Calculated properties

* NbWTi4Si2C8 [Pm]: PBEsol (remark: doubtful: the cell and its end members may not have kept one structure) mixing energy relative to WTi<sub>2</sub>SiC<sub>4</sub> and NbTi<sub>2</sub>SiC<sub>4</sub> in the Pm structure 23.21 meV atom⁻¹